DFT results

compound; symmetry; system; theory; remark; result
Co2ErSi2; I4/mmm, tetragonal; -; r2SCAN; -; "density of states within about 0.2 eV of the Fermi level 1.391 states/eV per atom; spin polarisation near the Fermi level -73.75 %; largest spin moment on one atom 2.668 μB"
ordered AlAs0.5Sb0.5; R-3m, rhombohedral; (010) surface plane, 7.6 Å thick; BEEF-vdW; -; density of states within about 0.2 eV of the Fermi level 0.449 states/eV per atom
Sc2N; P63mc; -; HISS; -; density of states within about 0.2 eV of the Fermi level 0.539 states/eV per atom
Ti3MoC4; R-3m; (11-20) surface, 6.1 Å film; PBEsol; -; density of states within about 0.2 eV of the Fermi level 0.441 states/eV per atom
CoIr4; -; film, in (0001) orientation,, film thickness ~11 Å, {111}-oriented with respect to the parent cubic axes; PBEsol; -; "density of states within about 0.2 eV of the Fermi level 1.247 states/eV per atom; spin polarisation near the Fermi level -10.77 %; largest spin moment on one atom 1.495 μB"
C3Cr2Y2; C2/m, monoclinic; (010) surface plane, 8.4 Å thick; rMS-RPBEl; -; density of states within about 0.2 eV of the Fermi level 0.539 states/eV per atom
V (vanadium); -; film, in (111) orientation,, ~8 Å thick; r2SCAN; -; density of states within about 0.2 eV of the Fermi level 1.587 states/eV per atom
Al3RuTi2; P6_3/mmc, hexagonal; (10-10) surface plane, 8.8 Å thick; r2SCAN; -; density of states within about 0.2 eV of the Fermi level 0.982 states/eV per atom
Al4Cu5Ni; Cm, monoclinic; (010) surface plane, 6.1 Å thick; r2SCAN; doubtful; density of states within about 0.2 eV of the Fermi level 0.484 states/eV per atom
HfVS2Se2; Cm; sheet, 1 layer; r2SCAN+D3(BJ)-ATM; -; "density of states within about 0.2 eV of the Fermi level 0.258 states/eV per atom; spin polarisation near the Fermi level 64.54 %; largest spin moment on one atom 1.343 μB"
CoGaMnNb; -; film, in (110) orientation,, ~10 Å thick; optB86b-vdW; -; "density of states within about 0.2 eV of the Fermi level 0.667 states/eV per atom; spin polarisation near the Fermi level -26.66 %; largest spin moment on one atom 3.012 μB"
α-iron disilicide; -; (001) surface plane, 15.3 Å thick; HSE06; -; density of states within about 0.2 eV of the Fermi level 0.266 states/eV per atom
AlPtY4Zn2; R-3m, rhombohedral; (11-20) surface plane, 12.4 Å thick; HSE06; -; density of states within about 0.2 eV of the Fermi level 0.522 states/eV per atom
Ir5Pt; P4/mmm, tetragonal; -; PBEsol; -; "density of states within about 0.2 eV of the Fermi level 1.002 states/eV per atom; shear modulus (Hill average) 199.9 GPa; Young's modulus (Hill average) 507.5 GPa; elastic constant C11 666.4 GPa; elastic constant C12 185.7 GPa; elastic constant C13 256.3 GPa"
CN2Zr6; P-31m, trigonal; (10-10) surface plane, 9.8 Å thick; r2SCAN+SOC; -; density of states within about 0.2 eV of the Fermi level 0.893 states/eV per atom
Ba5MgSr4; P4/mmm, tetragonal; (101) surface plane, 12.9 Å thick; vdW-DF3-opt1; doubtful; density of states within about 0.2 eV of the Fermi level 1.763 states/eV per atom
Co2Ir2Ru; R-3m, rhombohedral; -; r2SCAN+rVV10; -; "density of states within about 0.2 eV of the Fermi level 1.079 states/eV per atom; spin polarisation near the Fermi level -15.48 %; largest spin moment on one atom 1.998 μB"
Cr2Co; I4/mmm; (001) surface, 11.1 Å film; HSE12; -; density of states within about 0.2 eV of the Fermi level 0.341 states/eV per atom
AuCoIn3; P3m1, trigonal; -; optB88-vdW; -; density of states within about 0.2 eV of the Fermi level 0.342 states/eV per atom
BaCa6; R-3, rhombohedral; (11-20) surface plane, 8.2 Å thick; AM05; -; density of states within about 0.2 eV of the Fermi level 1.112 states/eV per atom
MgIrAgIn; F-43m; (110) surface, 9.1 Å film; r2SCAN; -; density of states within about 0.2 eV of the Fermi level 0.366 states/eV per atom
CuGe2Sr2; C2/m, monoclinic; (001) surface plane, 9.9 Å thick; PBEsol; -; density of states within about 0.2 eV of the Fermi level 0.852 states/eV per atom
Au5Sn4; I4/m; (001) surface, 8.1 Å film; WC; doubtful; density of states within about 0.2 eV of the Fermi level 0.401 states/eV per atom
CuMnPt3; Cmcm, orthorhombic; (001) surface plane, 3.9 Å thick; HSE12s; not the ground state; "density of states within about 0.2 eV of the Fermi level 0.432 states/eV per atom; spin polarisation near the Fermi level -7.15 %; largest spin moment on one atom 4.615 μB"
Sc2TiZn3; P4/mmm, tetragonal; (110) surface plane, 4.6 Å thick; GAM; -; density of states within about 0.2 eV of the Fermi level 1.483 states/eV per atom
AsPtSr; P-6m2, hexagonal; (11-20) surface plane, 8.5 Å thick; HSE06; -; density of states within about 0.2 eV of the Fermi level 0.557 states/eV per atom
BLa2Pd6; R-3m, rhombohedral; (0001) surface plane, 20.5 Å thick; HSEsol; -; density of states within about 0.2 eV of the Fermi level 0.257 states/eV per atom
AsP5Y6; C2/m, monoclinic; (010) surface plane, 17.9 Å thick; r2SCAN+SOC; -; density of states within about 0.2 eV of the Fermi level 0.138 states/eV per atom
Sc3SeTe; P2_1/m, monoclinic; -; TASK; -; density of states within about 0.2 eV of the Fermi level 0.654 states/eV per atom
Co3SiTi2; P6_3/mmc, hexagonal; (10-10) surface plane, 8.3 Å thick; r2SCAN+rVV10; -; density of states within about 0.2 eV of the Fermi level 1.057 states/eV per atom
FeGe2Nb; P4/nmm, tetragonal; (100) surface plane, 3.6 Å thick; r2SCAN; -; "density of states within about 0.2 eV of the Fermi level 0.459 states/eV per atom; spin polarisation near the Fermi level 9.02 %; largest spin moment on one atom 2.641 μB"
Pt3V2Zn; P4/mmm, tetragonal; (110) surface plane, 7.7 Å thick; r2SCAN; -; density of states within about 0.2 eV of the Fermi level 0.900 states/eV per atom